a-InGaZnO<sub>4</sub> obtained at a quenching rate of 3 K ps⁻¹, 14 O atoms (those within 4 Å of the defect) at an O vacancy (charge 0; the missing O was bonded to 1 In, 1 Ga and 2 Zn; nearest metals Zn at 1.4 Å, Zn at 1.7 Å, In at 2.3 Å, Ga at 2.7 Å and Ga at 3.1 Å)
functional: DFT-r2SCAN
remark: not checked against measurements; a learned potential made the glass; includes a lasting rearrangement of the glass
initial-state ⟨E<sub>B</sub>(defect) − E<sub>B</sub>(no defect)⟩ for the O 1s level of the same atoms: 0.04 eV